r2SCAN meta-GGA run on Sr3TiRuO7 [#107] finished: Bader partial charge averaged over Sr sites = 1.61 e, Bader partial charge averaged over Ti sites = 2.31 e, Bader partial charge averaged over Ru sites = 1.85 e, Bader partial charge averaged over O sites = -1.28 e